Calculated properties

| compound | symmetry | system | functional | remark | result |
|---|---|---|---|---|---|
| SrPt5Sb | P-1 | neutral platinum-on-antimony antisite defect (PtSb), relative to the pure elements, supercell of 42 atoms | DFT-r2SCAN | - | formation energy E_f 2.19 eV |
| Mo4AlS8(001) surface | I-4m2 | 4.8 Å thick layer | HISS | - | largest atomic spin magnetic moment 0.220 Bohr magnetons |
| TiAl2 | Cmmm | - | rMS-RPBEl | - | density of states within about 0.4 eV of the Fermi energy 0.464 states/eV per atom |
| Rb2Ag2GeS4 | C2/c | Cd substituting for Ag (site 1 of 2), 1 in 8 | optPBE-vdW | doubtful: it includes the strain energy of another functional's geometry | energy of substitution 0.74 eV |
| Mg4Pt2Ag | R-3m | neutral silver self-interstitial (Ag_i), relative to the pure elements, supercell of 28 atoms | r²SCAN+SOC | doubtful: it includes the strain energy of another functional's geometry | formation energy E_f -0.03 eV |
| Ta3W3Mo | Cm | neutral vacant tantalum site (VTa) (site 1 of 3), relative to the pure elements, supercell of 28 atoms | BEEF-vdW | doubtful: it includes the strain energy of another functional's geometry | formation energy E_f 3.54 eV |
| Nb3Ir | Pm-3n | W substituting for Ir, 1 in 8 | DFT-r2SCAN | doubtful | energy of substitution 1.82 eV |
| Ba2GeNAs(010) surface | P2_1/m | 8.4 Å thick layer | optPBE-vdW | - | computed lowest direct bandgap 0.529 eV |
| CaRh2GaSi | I4mm | Zn substituting for Si, 1 in 5 | DFT-r2SCAN | - | cell parameter a 4.186 angstrom; cell parameter along the c axis 9.987 angstrom; average of the 5 shortest interatomic distances from the doping site 2.492 angstrom; volume change per atom 0.756 % |
| kesterite Cu2ZnGeTe4 | - | - | DFT-HSE06 | doubtful | computed widest gap in the density of states around E_F 0.695 eV |
| MgPd3O6 | Cmmm | gold replacing palladium (AuPd) (6-fold site), sublattice concentration 1/12 | PBE0 | doubtful | computed widest gap in the density of states around E_F 1.630 eV |
| CdHg4S2Se3(100) surface | Imm2 | 8.5 Å thick layer | DFT-PBEsol | - | CBM depth below vacuum 4.76 eV |
| Pd9Ni2Te | P4/mmm | - | r²SCAN+rVV10 | doubtful: the run may have ended in a false, metastable or unconverged electronic or spin state | density of states within about 0.4 eV of the Fermi energy 1.099 states/eV per atom; spin polarization near the Fermi level -43.28 %; largest atomic spin magnetic moment 1.051 Bohr magnetons |
| Au2Sn2Sb | Cmc2_1 | - | DFT-PBEsol | - | elastic Debye temperature θ_D 126.1 K |
| SiSbSe3 | - | neutral Se vacancy in a sheet, 30-atom cell | DFT-HSE06 | - | computed widest gap in the density of states around E_F 1.296 eV; computed energy separation between the highest filled and lowest empty states 1.296 eV |
| NbMo3 | P4/mmm | tin replacing niobium (SnNb), sublattice concentration 1/8 | DFT-HSE06 | - | density of states within about 0.4 eV of the Fermi energy 0.476 states/eV per atom |
| PuOF(100) surface | P4/nmm | 3.9 Å thick layer | DFT-r2SCAN | - | valence band maximum below the vacuum level 2.46 eV |
| CaBe2P2(11-20) surface | P-3m1 | 9.3 Å thick layer | mTASK | - | valence band maximum below the vacuum level 3.96 eV |
| SnGeS2Se2 | Cm | sheet, 2-layer slab | r²SCAN+D3(BJ) | - | m_h* (harmonic average over directions) 0.512 m_0 |
| Co3Ni | I4/mmm | - | DFT-r2SCAN | - | net magnetic moment μ 1.56 μB/atom |
| SrAs | P-6m2 | - | DFT-r2SCAN | - | volume 31.1 Å³/atom |
| FeZnSn2O6 | R3 | Ga substituting for Fe, 1 in 4 | HSE12 | - | net spin magnetisation per cell 12 Bohr magnetons; largest atomic spin magnetic moment 3.571 Bohr magnetons |
| SrNi2P2 | I4/mmm | (100) surface, 3.9 Å film | DFT-r2SCAN | - | surface energy σ 0.91 J m⁻² |
| WInO4 | P2_1/c | - | DFT-PBEsol | - | density of states within about 0.4 eV of the Fermi energy 0.401 states/eV per atom |